the wet-chemical oxidation by aqueous ClO⁻ of the Si-Si bond of SiF2-Si on a Si(100)-like edge of a 10-atom Si cage cluster passivated with H (3 extra explicit waters, c(etchant) = 1 mol/L, oxidation in one step) was studied in ωB97M-V/SMD//B3LYP-D4 (remark: this method missed its lab check; the change with temperature is unreliable; rough, as its top isn't a saddle; only the oxidant's O transfer was searched, and its Cl transfer may be much faster), where its overall free-energy barrier ΔG‡ (80 °C, largest climb from the reactants or any earlier minimum) equals 44.2 kJ mol⁻¹ and its base-10 logarithm of the per-bond Eyring rate in s⁻¹ at 80 °C and an etchant concentration of 1 mol L⁻¹ equals 6.3.